Calculated properties

MnGaSn [I4/mmm], spins ferromagnetic | MN15-L | computed band gap E_g: 0.0 eV
Mg4NiPtS8 [C2/m, no. 12], ε_[100] = -0.8%, uniaxial | DFT-HSE06 | computed band gap E_g: 0.0 eV
CdPb4Se5 [I4/mmm], on the lattice of CdSn4Se5 | HSE12s | computed band gap E_g: 0.6 eV
C10H22 [P-1] | HISS | computed band gap E_g: 8.9 eV
HfAl2F8 [C2/m, no. 12], cell parameters taken from HfGa2F8 | GW (G0W0 from r2SCAN) | computed band gap E_g: 6.0 eV
Zr4CoPdP2 [Pm] | TM | computed band gap E_g: 0.0 eV
Ag3CrF7 [Cm, no. 8] | DFT-HSE06 (remark: doubtful) | computed band gap E_g: 0.8 eV
MgMnSe2 [P-4m2, no. 115] | HSE12 | computed band gap E_g: 2.9 eV
Ti5Co2 [C2/c, no. 15], uniaxial [010] strain of +2%, laterally clamped | DFT-HSE06 | computed band gap E_g: 0.0 eV
C20H17N3O3 [P1, no. 1] | MGGAC | computed band gap E_g: 3.4 eV
CuF3 [C2/m, no. 12] | SOGGA11-X | computed band gap E_g: 5.6 eV
dry ice (CO2), uniaxial [110] strain of +3%, laterally clamped | r2SCAN+rVV10 | computed band gap E_g: 7.3 eV
MnPdN2 [I-42d], -3.6% uniaxial strain along [100] | DFT-r2SCAN | computed band gap E_g: 0.0 eV
SbCl5 [P21/c] | HISS | computed band gap E_g: 3.6 eV
Zn3HfSnO7 [I4mm, no. 107] | DFT-HSE06 | computed band gap E_g: 0.0 eV
MgCoPb [P4/nmm, no. 129] | DFT-HSE06 | computed band gap E_g: 0.0 eV
R-Nb2O5, ε_[001] = +2.4%, uniaxial | B3LYP | computed band gap E_g: 4.3 eV [lab value: unstrained Nb2O5 (amorphous): band gap = 3.4 eV]
Na2H2Te [C2/c, no. 15] | evGW0@r2SCAN | computed band gap E_g: 4.9 eV
CuAlSiTe4 [I-4, no. 82] | DFT-HSE06 | computed band gap E_g: 1.8 eV
Co4Ni [Immm, no. 71], (100)-plane biaxial strain: +1.6% | BEEF-vdW | computed band gap E_g: 0.0 eV
RbNbCl6 [C2/m, no. 12] | DFT-HSE06 | computed band gap E_g: 3.3 eV
Au7Ge [Fm-3m, no. 225] | rMS-RPBEl | computed band gap E_g: 0.0 eV
La2Sc3GaN6 [Pm, no. 6] | DFT-r2SCAN | computed band gap E_g: 0.6 eV
PbMg2As2O8 [R-3, no. 148], cell parameters taken from BaMg2As2O8 | DFT-HSE06 | computed band gap E_g: 4.8 eV
BaSrMg2Zn2N4 [Amm2] | TM | computed band gap E_g: 0.0 eV
BaCaTi2O6 [Pmm2, no. 25], (100)-plane biaxial strain: -2.4% | DFT-HSE06 | computed band gap E_g: 3.5 eV
D019 Fe3Ge, (0001)-plane biaxial strain: -1.2% | LDA+SOC | computed band gap E_g: 0.0 eV
MgPt2Al [P4/mmm, no. 123], ε_[001] = +0.5%, uniaxial | DFT-HSE06 | computed band gap E_g: 0.0 eV
MoCl6 [P-31m, no. 162], at 1 gigapascals | HSE06+D3 | computed band gap E_g: 1.9 eV
MoMnRuZn [F-43m], on the lattice of MoMnFeZn | DFT-PBEsol | computed band gap E_g: 0.0 eV
W3ReS8 [P-6m2, no. 187], under biaxial strain of +1.5% in the (0001) plane, other dimensions fixed | r2SCAN+D3(BJ) | computed band gap E_g: 0.0 eV
MgIn2GaSn2 [Ibam, no. 72] | DFT (LDA) | computed band gap E_g: 0.0 eV